Computed values

## HfZrAs2 in P-6m2, Sb substituting for As (next to 3 Hf and 3 Zr), 25% Sb
r²SCAN results
density of electronic states g(E) within roughly 0.4 eV on either side of the Fermi level: 0.472 states/eV per atom

## Mn4N in Pm-3m
GGA-PBEsol results
density of electronic states g(E) within roughly 0.4 eV on either side of the Fermi level: 0.938 states/eV per atom
spin polarization near the Fermi level: 44.18 %
highest spin moment of any atom: 2.980 Bohr magnetons
measured: ordered moment = 0.9 μB (perovskite type, for Mn, Mn(f) site, antiparallel to Mn(e))

## monoclinic ScGeSbTe₄ in Cm, no. 8
GGA-PBE results
remark: doubtful
density of electronic states g(E) within roughly 0.4 eV on either side of the Fermi level: 0.121 states/eV per atom

## rhombohedral ThB₂C in R3̄m, no. 166, P-on-B substitution, 1 out of 12
r²SCAN results
density of electronic states g(E) within roughly 0.4 eV on either side of the Fermi level: 0.308 states/eV per atom

## tetragonal KLaMoO₄ in P4/nmm, no. 129, In-on-Mo substitution, 1 out of 4
GGA-PBEsol results
density of electronic states g(E) within roughly 0.4 eV on either side of the Fermi level: 0.303 states/eV per atom
spin polarization near the Fermi level: 49.56 %
total magnetic moment per cell: 3.719 Bohr magnetons
highest spin moment of any atom: 0.501 Bohr magnetons

## rhombohedral ZrTaB₂ in R3̄m, no. 166, neutral Ta vacancy defect, periodic cell with 28 atoms
GGA-PBE results
density of electronic states g(E) within roughly 0.4 eV on either side of the Fermi level: 0.400 states/eV per atom

## cubic Ti₂MoAl in Fm3̄m, no. 225, neutral Mo-on-Ti antisite, periodic cell with 32 atoms
GGA-PBE results
density of electronic states g(E) within roughly 0.4 eV on either side of the Fermi level: 0.654 states/eV per atom

## hexagonal ThCu₂ in P6/mmm, no. 191, Co-on-Cu substitution, 8.33% Co doping
GGA-PBEsol results
density of electronic states g(E) within roughly 0.4 eV on either side of the Fermi level: 0.746 states/eV per atom